DFT results

SrPd2InSi (P4/nmm), neutral Pd-on-In antisite, 30-atom cell by HISS -> N(E) within ~0.4 eV of EF 0.403 states/eV per atom